Computed values

DFT (PBEsol) run on PtNiCuAl3 in I4/mmm, neutral Al-on-Cu antisite defect, 24-atom host supercell finished: average outward displacement of the defect's nearest neighbors = 0.033 Å, maximum host-atom displacement = 0.113 Å
DFT (PBEsol) run on PtNi2 in Immm finished: enthalpy of formation = -0.1 eV/atom
hybrid DFT (HSE06) run on ordered Si0.5Ge0.5 in P3m1 finished: theoretical maximum gap around the Fermi energy = 1.211 eV, theoretical electronic gap between occupied and empty levels = 1.211 eV; vs measured: Si0.5Ge0.5 (alloy, amorphous): optical gap = 1.43 eV (film, hydrogenated a-Si,Ge:H, about 50 at.% Ge, magnetron sputtered, Tauc plot)
DFT (r2SCAN) run on AgCuAl2 in P2/m, neutral Cu-site vacancy, 32-atom host supercell finished: density of states N(E) averaged over approximately EF ± 0.4 eV = 0.321 states/eV per atom
DFT (PBEsol) run on ordered In0.5Ga0.5N in Pmc21, neutral Ga-site vacancy, 32-atom host supercell finished: average outward displacement of the defect's nearest neighbors = 0.252 Å, maximum host-atom displacement = 0.299 Å
vdW-DF run on TaWN2 in Imm2, (100) facet, d_slab = 4.4 Å finished: density of states N(E) averaged over approximately EF ± 0.2 eV = 0.837 states/eV per atom
HSE06@PBE run on ordered SnS1.5Se0.5 in Imm2, (110) facet, d_slab = 5.2 Å finished: electron affinity = 4.4 eV
vdW-DF-C09 run on SrCu2Sb2 in Cmme, Ag incorporated on the Cu sublattice (5-fold site), 1 in every 12 substituted finished: density of states N(E) averaged over approximately EF ± 0.4 eV = 0.275 states/eV per atom
DFT (PBEsol) run on Na2CuF4 in P21/c, (010) facet, d_slab = 13.8 Å finished: highest spin moment of any atom = 0.694 μ_B
PET-OMat-S (machine-learned potential) run on TlBiSe2 in R-3m, neutral Bi-on-Tl antisite defect, 28-site supercell, all Δμ = 0 relative to the elemental phases finished: E_f = 1.1 eV
DFT (r2SCAN) run on NbWSi4 in Cmmm, (100) surface, 9.1 Å film finished: mean NN distance = 2.577 Å, distance between the top and bottom atomic planes of the slab = 7.020 Å, separation of the closest pair of atoms = 2.497 Å
DFT (PBEsol) run on PtPd3Ni2Si3 in Amm2, (010) facet, d_slab = 10.6 Å finished: mean NN distance = 2.333 Å, distance between the top and bottom atomic planes of the slab = 9.357 Å, separation of the closest pair of atoms = 2.272 Å